{"compound": "NiPt2Sn4", "space_group": "R-3m", "method": "DFT-r2SCAN", "mean atoms-in-molecules (AIM) charge on Ni [e]": -0.21, "mean atoms-in-molecules (AIM) charge on Pt [e]": -1.21, "mean atoms-in-molecules (AIM) charge on Sn [e]": 0.66}